* aluminum arsenide (No. 216), Si_As at the As core of the 90° Shockley partial dislocation, Burgers vector 1/6⟨112⟩, line along ⟨110⟩, glide plane (111), core structure: glide set, with the double-period reconstruction, one defect per 16.1 Å of line: dielectric-dependent r²SCAN hybrid on r²SCAN geometries (remark: the same calculation in r2SCAN missed its lab check in Si; includes the potential of a charged line, which depends on the cell) Eb to the dislocation (q = -1, Eb > 0 attractive) 1.32 eV
* O interstitial near the SiO2/4H-SiC(1-100) interface, 0.0 Å into the 4H-SiC from interface 2, bonded to 2 Si at charge +1, bonded to 2 Si at charge -2: TASK (remark: one site in one model; shallow levels aren't counted; the defect moves or rebonds away from this site) lowest-formation-energy charge state with the Fermi level at the valence band edge of 4H-SiC 0.00 e, q at EF = E_CBM (4H-SiC) -2 e
* hexagonal lanthanum oxide (No. 164), (V_O + Al_La) complex, charge -2, spin 1, on the O site with 4 La at a mean 2.39 Å, about C1 symmetry, nucleus: La with 6 O at 2.38 to 2.84 Å, with the most spin: hybrid DFT (HSE06) (remark: the ground state is unsure; probably depends on the cell's size) site spin magnetisation (Voronoi-cell integration) 0.178 electrons, site-projected net spin of s character (PAW sphere) 0.002 electrons, atomic p spin population ρp (PAW sphere) 0.008 electrons, d contribution to the site's PAW-sphere spin magnetisation 0.059 electrons, Nf↑ − Nf↓ in the atom's PAW sphere 0.012 electrons
* α-quartz SiO2(10-10) with 7.6 vicinal silanols per nm², C atom (bonded to 3 H and Al; C-Al 1.98 Å; one of 2 alike) of intact adsorbed AlMe3, coverage 0.76 per nm²: r²SCAN ΔSCF on r²SCAN+rVV10 geometries (remark: not checked against measurements) C 1s binding energy shift relative to C bonded to 3 H and Al in gas-phase trimethylaluminum -0.70 eV, ΔBE_initial(C 1s) vs. C bonded to 3 H and Al in AlMe3(g) 0.00 eV, screening (final-state) component of the C 1s XPS shift relative to C bonded to 3 H and Al in free Al(CH3)3 molecules -0.70 eV
* mixed adlayer of H2S, SH and H on sphalerite-structure ZnS(110), formed by adsorbing one molecule per top-layer Zn and dissociating a third of the molecules, band of the S-H stretch of hydrogen-bonded SH2 bonded to Zn (one mode per cell) at the reacting site after the step S-H* + HfCl4 → S-HfCl3* + HCl, 1.2 nm² cell: rev-vdW-DF2 (remark: the product may have lower forms) ν̃_harm 2096 cm^-1
* Mg/Si co-doped rocksalt Al0.67Sc0.33N with 2.08% Mg and 2.08% Si on the cation sites, stress-free, one quasi-random Al30Sc16SiMgN48 cell: DFT (LDA) (remark: not checked against measurements) cell length a 4.177 Å
* HfZrO4 (Pc), La on Hf's site next to a vacancy of O, polar orthorhombic phase, Hf and Zr in alternate (001) planes, charge -2, spin 1/2, on the O site with 2 Hf and 1 Zr at a mean 2.11 Å, about C1 symmetry, nucleus: Zr with 7 O at 2.04 to 2.33 Å, 6.19 Å from the atom with the most spin: r²SCAN on HSE06 geometries (remark: hardly checked against measurements for such a metal; much of the isotropic part may be the PAW potential's error; the isotropic part is numerically unsure by about 3 MHz; the orbital term is left out, and may be large; the isotropic part lacks core polarization; in a test radical the isotropic part was over 25% off the all-electron value) isotropic ⁹¹Zr HFCC 5.63 MHz
* clean m-HfO2(-111), one impact of a neutral 25 eV Ar atom, incident at 55° from the normal, on a line that passes 1.80 Å from Hf 1.2 Å below the top and 1.58 Å from O 0.4 Å below the top, slab at 0 K, depths below the host's highest atom, negative above it: r²SCAN molecular dynamics (remark: one trajectory, not a mean) Ek(slab) after 1.2 fs 0.00 eV, Ek(slab) after 7.1 fs 0.00 eV, Ek(slab) after 13 fs 0.00 eV, Ek(slab) after 18.9 fs 0.00 eV, Ek(slab) after 24.8 fs 0.01 eV, Ek(slab) after 30.8 fs 0.05 eV
* zinc-blende GaAs (F-43m), Sn on As's site, charge 0, spin 1/2, about C1 symmetry, nucleus: As with 4 Ga at 2.45 to 2.47 Å, 3.99 Å from the atom with the most spin: DD-PBE0 on HSE06 geometries (remark: probably depends on the cell's size; sensitive to the k-mesh; rough, as it's sensitive to the k-mesh) arsenic-75 quadrupolar coupling constant CQ -5.13 MHz
* platinum dialuminide (No. 225), V_Al–Br complex, Br next to 4 Pt and 6 Al, including the vacancy's formation, Br taken from Br2 gas, removed Al referred to the pure element: RPBE on rescaled r²SCAN geometries (remark: not checked against measurements) heat of solution without zero-point correction 2.59 eV, solution energy E_sol with r²SCAN ZPE 2.60 eV
* titanium trialuminide (No. 139), V_Al–Br complex, the lowest of the inequivalent Al sites, Br next to 4 Ti and 8 Al: DFT (r2SCAN) (remark: rough, from a coarse k-mesh) relaxation volume 4.6 Å^3
* sinoite (disilicon dinitride oxide), Ni_i diffusion, path: the lowest for long-range travel along one line, charge 0: DD-r²SCAN (remark: a rival form or path lies close; not checked against measurements) migration volume (positive if pressure raises the barrier) 2.8 Å^3, ∂Em/∂ε_biax in the (001) plane, tensile strain positive -31 meV/%, slope of the hopping barrier versus tensile strain for uniaxial loading along [100] -1 meV/%